Calculated properties

Crystal; Space group; Case; Method; Remark; Result
one B atom on free-standing monolayer 1H-WS₂ with two S vacancies, one in each face and as close as they can be; -; at the transition state for permeation; r2SCAN+rVV10; bonds of the sheet break open; "highest harmonic normal-mode frequency of the guest with all host atoms fixed 862 cm⁻¹; wavenumber of the guest's 2nd highest vibration in the harmonic approximation (sheet immobilised) 779 cm⁻¹; frozen-sheet harmonic wavenumber, 3rd highest guest mode, signed (negative for imaginary) -358 cm⁻¹"
(111)-oriented β-PbF₂ surface; -; reaction Pb(NMe2)* + F* + HNMe2(g) → Pb(NMe2)2* + HF(g) at a top Pb atom (originally bonded to 7 F), 1.35 nm² slab cell; HSE06-D3(BJ)//r2SCAN+rVV10; "not checked against measurements; may include a rearrangement of the surface"; ligand-uptake reaction energy 1.21 eV
substrate-free 1L 1T-ZrSe₂ containing an intralayer H interstitial; -; -; r2SCAN+rVV10 with spin–orbit coupling; "the same atoms are lower as another defect; such values missed their lab check"; "(-1/+1) transition level above the valence band 0.15 eV; (-1/+1) transition level below the conduction band 0.54 eV; ε(+1/-1) vs. vacuum -5.68 eV"
N-substituted γ-InSe (R3m, 3.12% N on the Se site, 5.3×10²⁰ cm⁻³); -; bulk layered structure, periodic neutral dopants, site beside 3 In in the upper half of the layer (along z), host r2SCAN+rVV10 lattice, Wyckoff site symmetry 3m, SOC off; r2SCAN on r2SCAN+rVV10 geometries; "not checked against measurements; another form is close in energy, and other methods may prefer it; its carriers are neither clearly free nor bound; the valence band edge is ill-defined"; "doping-induced shift of the lowest level of the split valence band edge (minority spin) -0.255 eV; host VBM character of the lowest VBM-derived minority-spin level 42 %; ΔE_VBM (doped − undoped, 2nd-lowest sublevel, minority spin) 0.289 eV; host VBM character of the second-lowest VBM-derived minority-spin level 54 %"
titanium diboride (TiB₂); P6/mmm, no. 191; solute Ir atoms, Δμi ≤ 0 and vacancy E_f ≥ 0 as the only bounds on the rich limits, no limits from other compounds; PBEsol on r2SCAN geometries; "not checked against measurements; may not be converged with the cell's size; this route is in doubt"; "Q_int (equilibrium, Ti-rich, from the most stable site) 6.98 eV; Q_int (equilibrium, B-rich, from the most stable site) 10.14 eV"
baddeleyite-type hafnium oxide; -; Y-F pair (Y_{Hf}–Fᵢ), net charge -2 e; r²SCAN; such values missed their lab check; "initial-state O 1s core-level shift ΔEB with respect to the perfect crystal for the atom at 3.1 Å from the defect centre -0.42 eV; initial-state ΔEB(O 1s), defective minus perfect crystal, for a single atom 3.3 Å from the defect centre (lower signed value of 2 site types there) -0.57 eV; initial-state O 1s core-level shift (CLS, binding-energy scale) from pristine bulk for one atom in the shell 3.3 Å from the defect center, higher in value of the shell's 2 site classes -0.49 eV; initial-state O 1s core-level shift ΔEB with respect to the perfect crystal for the atom at 3.5 Å from the defect centre -0.64 eV; initial-state O 1s core-level shift ΔEB with respect to the perfect crystal for the atom at 3.6 Å from the defect centre -0.53 eV"
boundary diffusion of Ti along the commensurate (coincidence) Ir(111)/3C-SiC(111) interface, Si termination; -; 4:3 coincidence cell, rotation angle 30°, SiC strained by 1.9% and 1.9%; RPBE; "the same calculation in r2SCAN missed its lab check; an idealized interface"; "Ti_Ir–V_Ir pair migration barrier along [1̄01] 2.81 eV; Ti_Ir–V_Ir pair migration barrier along [12̄1] 2.81 eV"
gaseous LaCl3(SMe2); -; name: trichloro(dimethyl sulfide)lanthanum; binary-encounter-Bethe (BEB) theory on G0W0 levels//ωB97X-D3(BJ); not checked against measurements; "maximum of the total ionization cross section σ_ion(E) for electron collisions 26.0 Å²; electron energy at the peak of the ionisation cross section 67 eV"
MoF₆* → MoF₅* + F* over Si-terminated Mo₃Si(110) in the presence of 5.9 CH₃ per nm²; -; slab cell with a surface area of 1.35 nm²; harmonic transition-state theory on optB88-vdW//rev-vdW-DF2; "the same calculation in rev-vdW-DF2 missed its lab check on clean surfaces' barriers; the layer rearranges into a higher form than its reference, and a lower one may exist; DFT didn't follow the whole path; may be too fast, as any rise to the separated fragments isn't counted"; "200 °C forward rate constant, log10(k/s⁻¹) 5.0; 300 °C forward rate constant, log10(k/s⁻¹) 6.1; 400 °C forward rate constant, log10(k/s⁻¹) 6.9"
β-Si₃N₄ (0001) slab with 6.0 surface NH₂ and 6.0 surface NH per square nanometer; -; "etch step (*N)SiF3 + HF(g) + H2O(g) → *NH + H2O(g) + SiF4(g) (HF breaking the last Si-N back bond, with H2O as the proton's relay; once the site has reacted with 2 HF; the site also has a dative bond), 1.50 nm² slab cell"; ωB97M-V//r2SCAN+rVV10 with a CCSD(T) cluster correction; "not checked against measurements; a proton is already shared or passed in the adsorbed state; the reference surface relaxed to a lower form"; combined adsorption energy of the two reactant molecules before reaction (negative = exothermic) -1.23 eV
Os2Al3; I4/mmm; N at a vacancy of Os near Os on Al's site, replacing one 2a Al atom; r²SCAN; it's magnetic in only some functionals; "Ω_rel (supercell size: 245 sites) 2.7 Å³; separation between the defect atom and its nearest Al neighbour 1.81 Å; Q_Bader(N), defect atom -2.64 e"
Si on Ga's site with added H near the interface of Si3N4 on the polar faces of GaN; -; 3.3 Å inside GaN from interface 1, Si₃N₄/GaN on the (0001) Ga face; HSE; "one site in one model; the passivant doesn't stay bonded at the defect; not checked against measurements"; energy of reaction for passivation, with the atomic chemical potential fixed by H₂ molecules and EF at the centre of the GaN band gap (negative if energy is released) 0.53 eV
bare wurtzite ZnO(101̄0) surface; -; "N atom (in C2H6N; bonded to 2 C, and to 2 Zn of the surface) of the adsorbed product of the step SiH(NMe2)3 → SiH(NMe2)2* + NMe2*, θ = 0.75 nm⁻²"; HSE06 ΔSCF on r2SCAN+rVV10 geometries; "not checked against measurements; the product may have lower forms"; ΔEB(N 1s) relative to gas-phase 3DMAS (N bound to 2 C and Si) -0.93 eV
zinc-blende GeSi; F-43m; Au on Ge's site, ordered model, charge +1, no free-carrier scattering, 1e20 defects/cm³; PBEsol (partly with r2SCAN force constants) + T-matrix and Boltzmann transport; "the same calculation in r2SCAN missed its lab check on dopants that give free carriers; rough, as its electronic state depends on the k-points; the real, disordered material conducts heat much less well; the force constants are rough"; "LTC at 300 K with the defect modelled solely by its mass difference ΔM 44.2 W/m·K; lattice thermal conductivity at 300 K with defect scattering from force-constant changes only 25.6 W/m·K"
a-InGaO (In:Ga = 1:1); -; "O atom (bonded to 2 In and 1 Ga; 2.98 Å from the defect) at interstitial H (charge -1; as H on metal; nearest metals In at 1.8 Å, Ga at 2.9 Å, Ga at 3.0 Å, Ga at 3.2 Å and Ga at 3.3 Å)"; r²SCAN; "not checked against measurements; a learned potential made the glass; usually not the lowest form at this charge; without the cell's charged background, about 0.2 eV higher per unit of positive charge; with the core hole its sign may differ"; "initial-state O 1s binding energy relative to the average for oxygen in the defect-free film -0.30 eV; O 1s BE shift (initial state only, same atom, defective minus pristine) -0.10 eV"
gaseous CH2BrI; -; name: bromoiodomethane; binary-encounter-Bethe (BEB) theory on Hartree-Fock orbitals with an ωB97M-V threshold; this method missed its lab check; maximum of the total ionization cross section σ_ion(E) for electron collisions 11.7 Å²
dissociation of adsorbed CHC into adsorbed C2 and H on F-precovered Ru(0001) (11.8 F atoms per nm²); -; slab cell with a surface area of 1.02 nm²; harmonic transition-state theory on rev-vdW-DF2; "this method missed its lab check on clean surfaces' barriers; the layer rearranges into a higher form than its reference, and a lower one may exist"; base-10 logarithm of the per-site reverse rate constant in s⁻¹ at 300 °C and unit coverages 8.1
decomposition of chemisorbed or physisorbed TiCl₄ to surface-bound TiCl₃ and Cl on Si/Ti-terminated Ti₅Si₃(0001); -; -; harmonic transition-state theory on r2SCAN+rVV10//rev-vdW-DF2; "the same calculation in rev-vdW-DF2 missed its lab check on barriers; run without spin, with rev-vdW-DF2's change with spin added; the program warned about an electronic state; it probably has a faster way to split"; "200 °C forward rate constant, log10(k/s⁻¹) 11.6; 300 °C forward rate constant, log10(k/s⁻¹) 11.8; 400 °C forward rate constant, log10(k/s⁻¹) 11.9; base-10 logarithm of the per-site reverse rate constant in s⁻¹ at 300 °C and unit coverages -8.9; log10 of the probability of reaction per surface impingement from the gas at 300 °C 0.0"
aqueous [Cu(C2H4NO2)3]⁻; -; "distorted square pyramidal, doublet, ligand bound by 3 amine N and 2 carboxyl O; ligand, in any protonation state: glycinate"; ωB97M-V/SMD//B3LYP-D4 with no outer waters; -; "IAO partial charge of Cu 1.34 e; mean intrinsic atomic orbital charge per glycinate ligand -0.78 e; maximum hydrogen IAO charge 0.339 e; Nα − Nβ on Cu 0.69"
a-InGaZnO₄ (6.9 OH/nm²); -; "C atom (in C6H14O2Ti; bonded to 3 H and C; one of 4 alike) of the adsorbed product of the step O-H* + O-Ti(OiPr)3* → (O)2Ti(OiPr)2* + iPrOH (earlier: Ti(OiPr)4 binds at O-H and loses OiPr as iPrOH), θ = 0.86 nm⁻²"; PBEsol ΔSCF on r2SCAN+rVV10 geometries; "not checked against measurements; one small patch, and a learned potential made the glass; the surface is metastable, as it has a lower form; the product may have lower forms"; core-level C 1s binding-energy shift (relative to C bonded to 3 H and C in gaseous Ti(OiPr)4) -0.49 eV
bulk HfF4; C2/c; etch reaction HfF4(s) + DME(g) → HfF4(DME)(g) (DME = 1,2-dimethoxyethane); ωB97M-V//r2SCAN+rVV10; only r2SCAN+rVV10 has a lab check's verdict; net reaction energy per atom removed 1.25 eV
WC-type tantalum nitride; -; diffusion of Ta-site Au via Ta vacancies, path: the lowest for long-range travel within one plane; r²SCAN; "a rival form or path lies close; not checked against measurements"; "migration volume (positive if pressure raises the barrier) 1.3 Å³; biaxial strain sensitivity of the activation energy for migration, (001) plane, tension positive -102 meV/%; smallest signed change in migration barrier per unit tensile strain over all orientations, uniaxial stress along [100] -103 meV/%; maximum strain derivative of the migration barrier over orientations, uniaxial stress along [100] (tensile strain positive) 78 meV/%"
anatase titanium dioxide; I4₁/amd, no. 141; Al-on-Ti substitution (Al_{Ti}), spin state with total moment 1 μB for defect charge 0 and 0 μB for defect charge -1; HISS + one-dimensional multiphonon theory with HSE06 coupling; "the same atoms are lower as another defect; the carrier changes its orbital on the way; the host also self-traps holes; from an extrapolated curve; near or past the s-wave limit, so it only shows fast capture; such values missed their lab check badly, and real capture can be far faster"; direct multiphonon hole capture cross-section at 300 K, charge state -1 5.7e-14 cm²
PtF₆ + TiCl₄ → PtClF₅ + TiCl₃F (gas-phase ligand exchange); -; -; r2SCAN-D4//ωB97X-D3(BJ); "not checked against measurements; strong spin-orbit coupling is left out"; enthalpy of reaction at 298 K -96.7 kJ/mol